DFT results

compound & space group & functional & result \\
\hline
NaCuMnTe2 & P3m1 & HSE06 hybrid DFT & calculated E$_g$ 1.81 eV \\
SrNbSi$_2$O$_7$ & C2 & r2SCAN meta-GGA & m$_e$* 6.00 mₑ \\
Co$_6$NiPd & C2/m & r2SCAN meta-GGA & formation energy 0.03 eV atom⁻¹ \\
Y$_4$ScRu$_5$ & P4/mmm & r2SCAN meta-GGA & wavelength at the reflectance minimum 430 nm; reflectance at the dip 35 % \\